r2SCAN meta-GGA run on Zn2SnGeP4 (001) surface (I-4, #82), outermost layer a half-occupied layer of P, subsurface ZnGe and, on the other side, outermost layer a half-occupied layer of P, subsurface ZnSn finished: average surface formation energy = 0.92 J/m², surface LUMO depth below the bulk conduction band minimum = 0.57 eV, half the trace of the mean surface stress tensor (tensile positive) = 1.1 N/m
r2SCAN+rVV10 run on MgHg4Se5 (I-4m2), (001) surface, ending in half a plane of Hg over Se, Hg, Se, Hg, Se and Hg and, on the other side, ending in half a plane of Hg over Se and Mg finished: average surface formation energy = 0.27 J/m², half the trace of the mean surface stress tensor (tensile positive) = 0.2 N/m
r2SCAN meta-GGA run on D022 tantalum trialuminide (001) surface, outermost layer TaAl, subsurface 2 Al and, on the other side, outermost layer 2 Al, subsurface TaAl finished: average surface formation energy = 2.22 J/m², half the trace of the mean surface stress tensor (tensile positive) = 2.1 N/m
r2SCAN meta-GGA run on Ca3YV4O12 (100) surface (Pm, #6), outermost layer 2 O, subsurface O, CaYV2, O, 2 O, 2 O and O and, on the other side, outermost layer 2 O, subsurface O finished: average surface formation energy = 1.35 J/m², half the trace of the mean surface stress tensor (tensile positive) = 0.1 N/m
r2SCAN meta-GGA run on V5SiB2 (101) surface (I4/mcm, #140), outermost layer V, subsurface Si and, on the other side, outermost layer B, subsurface V and V finished: average surface formation energy = 3.57 J/m², half the trace of the mean surface stress tensor (tensile positive) = 2.5 N/m
r2SCAN meta-GGA run on V4Al23 (10-11) surface (P6_3/mmc, #194), outermost layer 2 Al (out of 5 Al), subsurface VAl2 and, on the other side, outermost layer 3 Al (out of 5 Al), subsurface 3 Al, 2 Al, 2 V, VAl6, 2 V, 2 Al, 3 Al, 5 Al and VAl2 finished: average surface formation energy = 1.51 J/m², half the trace of the mean surface stress tensor (tensile positive) = 1.6 N/m
r2SCAN meta-GGA run on Ag2CdSiTeS3 (110) surface (Cm, #8), outermost layer a half-occupied layer of Cd, subsurface Te and, on the other side, outermost layer a half-occupied layer of Cd, subsurface S finished: average surface formation energy = 0.36 J/m², half the trace of the mean surface stress tensor (tensile positive) = 0.3 N/m
r2SCAN+U run on Na2TiCl4 (010) surface (Pbam, #55), outermost layer Na, subsurface Cl and, on the other side, outermost layer Cl, subsurface Ti finished: average surface formation energy = 0.31 J/m², half the trace of the mean surface stress tensor (tensile positive) = 0.1 N/m
r2SCAN+rVV10 run on CuHg2GaSe4 (110) surface (I-42m, #121), outermost layer CuGaSe2, subsurface Hg2Se2 and, on the other side, outermost layer Hg2Se2, subsurface CuGaSe2 finished: average surface formation energy = 0.42 J/m², half the trace of the mean surface stress tensor (tensile positive) = 0.4 N/m
r2SCAN meta-GGA run on Ba5Sn3 (I4/mcm), (001) surface, ending in Sn over 2 Ba and, on the other side, ending in 2 Ba over BaSn2 finished: average surface formation energy = 0.62 J/m², half the trace of the mean surface stress tensor (tensile positive) = -0.3 N/m
r2SCAN meta-GGA run on BeCdSi2P4 (110) surface (I-4, #82), outermost layer P, subsurface BeSi and, on the other side, outermost layer CdSiP2, subsurface P finished: average surface formation energy = 0.92 J/m², surface LUMO depth below the bulk conduction band minimum = 0.70 eV, half the trace of the mean surface stress tensor (tensile positive) = 0.9 N/m
r2SCAN meta-GGA run on Mo3Al2C (111) surface (P4_132, #213), outermost layer Al, subsurface Mo3C and, on the other side, outermost layer 3 Al, subsurface 3 Mo finished: average surface formation energy = 2.32 J/m², half the trace of the mean surface stress tensor (tensile positive) = 2.8 N/m
r2SCAN meta-GGA run on CaTa2O6 (calcium metatantalate) (Pm-3, #200), (100) facet, outermost layer a half-occupied layer of CaO2, subsurface O finished: average surface formation energy = 1.20 J/m², filled surface-state level above Ev = 0.12 eV, half the trace of the mean surface stress tensor (tensile positive) = 1.7 N/m
r2SCAN meta-GGA run on Mg4CuGa (101) surface (I422, #97), outermost layer a half-occupied layer of Mg, subsurface Ga and, on the other side, outermost layer a half-occupied layer of Mg, subsurface Mg and Cu finished: average surface formation energy = 0.98 J/m², half the trace of the mean surface stress tensor (tensile positive) = 1.1 N/m
r2SCAN meta-GGA run on WCo7 (10-10) surface (P-6m2, #187), outermost layer 2 Co, subsurface 2 Co and 2 Co and, on the other side, outermost layer WCo, subsurface 2 Co finished: average surface formation energy = 2.52 J/m², half the trace of the mean surface stress tensor (tensile positive) = 2.0 N/m
r2SCAN meta-GGA run on Ta3Zn2N (111) surface (P4_132, #213), outermost layer Zn, subsurface Ta3N and, on the other side, outermost layer 3 Zn, subsurface 3 Ta finished: average surface formation energy = 2.67 J/m², half the trace of the mean surface stress tensor (tensile positive) = 1.9 N/m
r2SCAN meta-GGA run on SmCoIn5 (100) surface (P4/mmm, #123), outermost layer 3 In, subsurface SmCoIn2 and, on the other side, outermost layer SmCoIn2, subsurface 3 In finished: average surface formation energy = 0.99 J/m², half the trace of the mean surface stress tensor (tensile positive) = 1.7 N/m
r2SCAN meta-GGA run on TaIrSi (100) surface (Pnma, #62), outermost layer Ir, subsurface Si and, on the other side, outermost layer Ta, subsurface Ta finished: average surface formation energy = 3.08 J/m², half the trace of the mean surface stress tensor (tensile positive) = 2.7 N/m
r2SCAN meta-GGA run on Zr8N5 (001) surface (P-4m2, #115), outermost layer Zr, subsurface ZrN and, on the other side, outermost layer Zr, subsurface N finished: average surface formation energy = 1.75 J/m², half the trace of the mean surface stress tensor (tensile positive) = 2.8 N/m
r2SCAN meta-GGA run on YNi4Si (Cmmm), (010) surface, ending in Ni over 2 Ni and, on the other side, ending in YSi over Ni finished: average surface formation energy = 2.02 J/m², half the trace of the mean surface stress tensor (tensile positive) = 1.4 N/m
r2SCAN meta-GGA run on SrIr2GaSi (001) surface (P4/nmm, #129), outermost layer a half-occupied layer of Sr, subsurface Si and, on the other side, outermost layer a half-occupied layer of Sr, subsurface Ir finished: average surface formation energy = 1.46 J/m², half the trace of the mean surface stress tensor (tensile positive) = 1.7 N/m
r2SCAN meta-GGA run on Pt2Sn3 (10-11) surface (P6_3/mmc, #194), outermost layer 2 Sn, subsurface Pt and, on the other side, outermost layer Sn, subsurface Sn finished: average surface formation energy = 0.99 J/m², half the trace of the mean surface stress tensor (tensile positive) = 0.5 N/m
r2SCAN meta-GGA run on ScTaN2 (10-11) surface (P6_3/mmc, #194), outermost layer Ta, subsurface N and Sc and, on the other side, outermost layer N, subsurface Sc finished: average surface formation energy = 2.56 J/m², half the trace of the mean surface stress tensor (tensile positive) = 2.6 N/m
r2SCAN meta-GGA run on Zr3NiIr2GaAl2 (010) surface (Amm2, #38), outermost layer a half-occupied layer of Al, subsurface Ir and, on the other side, outermost layer a half-occupied layer of Al, subsurface ZrNiGa finished: average surface formation energy = 2.13 J/m², half the trace of the mean surface stress tensor (tensile positive) = 1.3 N/m